Within LDA, Pd₃Au₃InSb (Pm, monoclinic) (remark: doubtful: it includes the strain energy of another functional's geometry) is found to have an enthalpy of mixing ΔH_mix from the P6̄m2 end members Pd₆InSb and Au₆InSb of -24.63 meV/atom.